r²SCAN molecular dynamics run on bare W(100), one impact of a neutral 15 eV He atom, incident along the normal, on a line that passes 1.08 Å from W at the top and 1.44 Å from W 1.5 Å below the top, slab at 0 K (remark: not checked against measurements; one trajectory, not a mean) finished: outgoing kinetic energy of the scattered helium projectile = 12.30 eV, reflected He energy as a percentage of its incident energy = 82.0 %, exit angle of the scattered He from the surface normal = 29 °, He scattering angle on reflection (0 = undeflected) = 151 °